First-principles data

With PBEsol ΔSCF on r2SCAN+rVV10 geometries, we obtain for a surface Y atom (bonded to 5 O, and to S of the adsorbate; 1.4 Å below the adsorbate-free surface's top heavy atom; one of 3 alike) beside reacted EtSH (split into C2H5S (on Y) and H (on O)) on fluorinated bixbyite Y2O3(111) surface (3.1 bridging F/nm²) (adsorbate coverage of 0.52 per nm²) (remark: its lab check passed, but had no case like this; other products may be lower; less sure for a transition metal in a compound) a core-level Y 3d5/2 binding-energy shift (relative to the substrate's own line) of 0.32 eV.